Simulation summary

Task: estimate the DFT-r2SCAN result for Zr4YN4 (C2/m).
Answer: bulk elastic modulus 199 GPa

Q: What does DFT-r2SCAN give for CaCu5-type GdFe5 (P6/mmm)?
A: The bulk elastic modulus is 118 GPa.

Q: What does r²SCAN+U give for FeMgLiO3 (Imm2)?
A: The bulk elastic modulus is 155 GPa.

Q: What does DFT-r2SCAN give for ReSc3O (Cmcm)?
A: The bulk elastic modulus is 130 GPa.

Q: What does r²SCAN+rVV10 give for WTeSe (C2/m)?
A: The bulk elastic modulus is 45 GPa.

Task: estimate the r²SCAN+rVV10 result for Hf2Ge (P63/mmc).
Answer: bulk elastic modulus 136 GPa

Task: estimate the DFT-r2SCAN result for SnHf3O8 (P-1).
Answer: bulk elastic modulus 202 GPa

Q: What does DFT-r2SCAN give for Al2YN3 (Cmc21)?
A: The bulk elastic modulus is 176 GPa.

Task: estimate the DFT-r2SCAN result for Hf3ZrN3 (I-43m).
Answer: bulk elastic modulus 222 GPa

Task: estimate the r²SCAN+rVV10 result for Sb4P6Se18 (P21/c).
Answer: bulk elastic modulus 22 GPa

Q: What does DFT-r2SCAN give for SrGe6N8 (Imm2)?
A: The bulk elastic modulus is 119 GPa.

Task: estimate the DFT-r2SCAN result for SrAl2As2O7 (R-3c).
Answer: bulk elastic modulus 73 GPa

Q: What does DFT-PBEsol give for Zr4AlN3 (P63/mmc)?
A: The bulk elastic modulus is 192 GPa.

Task: estimate the r²SCAN+rVV10 result for ordered GeSe0.5S0.5 (Pmc21).
Answer: bulk elastic modulus 30 GPa

Q: What does DFT-r2SCAN give for Mn7P6O24 (P-1)?
A: The bulk elastic modulus is 75 GPa.

Task: estimate the DFT-r2SCAN result for AcHgIn (C2/m).
Answer: bulk elastic modulus 52 GPa